{"formula": "Ca3AlO", "sg": "Pm-3m", "case": "-1% uniaxial strain along [110]", "xc": "LDA", "remark": "doubtful: the k-mesh, or the interpolation on it, may be too coarse", "strain energy [meV per atom]": 0.677, "σ (uniaxial, tension positive) [GPa]": -0.915}
{"formula": "Zn2Cd2SeTe3", "sg": "C2", "xc": "PBEsol", "remark": "doubtful", "static dielectric constant": 11.8}